Computed values

We ran transition-state theory on r²SCAN+rVV10 on the reaction O-[C3H7Cl2Si]* + HfCl4 → O-HfCl3* + [C3H7Cl2Si]Cl* at a full inhibitor layer of trichloro(propyl)silane (bound by Si(nPr)Cl3 + H* → SiC3H7Cl2* + HCl; 2.5 per nm²), less one molecule per cell, on amorphous HfO2 with 6.7 OH/nm² (10 Pa gas pressure, 1.19 nm² cell) (remark: not checked against measurements; an unconfirmed saddle; one patch of a glass that a learned potential made; with estimated vibrations) and found that its log10 of the prefactor of the reaction from the adsorbed state in s⁻¹ (250 °C) is 13.1 and its log10 of the rate constant of the reaction from the adsorbed state in s⁻¹ (250 °C) is -1.2.
When the reaction [C6H5O]* + Ru(tmm)(CO)3 → [C6H5O]Ru(tmm)(CO)2* + CO (Ru(tmm)(CO)3 = tricarbonyl(trimethylenemethane)ruthenium) at a full inhibitor layer of phenol (bound by phenol + OH* → C6H5O* + H2O; 4.1 per nm²) on amorphous SiO2 with 4.1 OH per nm² (1.45 nm² cell) is calculated with rev-vdW-DF2//r²SCAN+rVV10 (remark: not checked against measurements; from a constrained structure, not a true saddle; one patch of a glass that a learned potential made; the slab has a lower form), the transition-state energy (relative to the separated reactants) is 4.27 eV and the activation barrier (from the adsorbed state) is 4.71 eV.
When the reaction HfCp2Me2 → C12H15Hf* + H* (by C-H scission; HfCp2Me2 = bis(cyclopentadienyl)dimethylhafnium) at a full inhibitor layer of aniline (bound by aniline → C6H6N* + ½ H2; 1.9 per nm²), less one molecule per cell, on clean Ru(0001) (surface cell area 1.57 nm²) is calculated with optB88-vdW//r²SCAN+rVV10 (remark: not checked against measurements), the transition-state energy (relative to the separated reactants) is -0.77 eV, the activation barrier (from the adsorbed state) is 0.49 eV, the shift of the transition-state energy by the inhibitor (inhibited less uninhibited surface, each at its best site) is 0.20 eV and the reaction energy (from the separated reactants to the adsorbed products) is -1.65 eV.
When the reaction Mn(EtCp)2 → C14H17Mn* + H* (by C-H scission, on the surface's metal atoms; Mn(EtCp)2 = bis(ethylcyclopentadienyl)manganese) on bare TiN(100) (1.16 nm² cell, gas at 10 Pa) is calculated with transition-state theory on optB88-vdW//r²SCAN+rVV10 (remark: r2SCAN+rVV10 missed its lab check on sticking probabilities; crowded by its periodic images; the gas's spin state is unsure; with estimated vibrations), the log10 of the reaction probability per collision (250 °C) is 0.0.